Within DFT (r2SCAN), rhombohedral Ca4 Ni18 Sr1 [R3m, #160] is found to have a formation energy of -0.04 eV per atom. Within hybrid DFT (HSE06), orthorhombic O6 Rb1 Ta1 Te1 [Imma, #74] is found to have a formation energy of -2.00 eV per atom.